First-principles data

Task: estimate the SevenNet-0 (machine-learned potential) result for Pd3In (Pm-3m) (-0.8% strain applied along the [110] axis) (remark: without LO-TO splitting).
Answer: ω_max(Γ) 170 cm⁻¹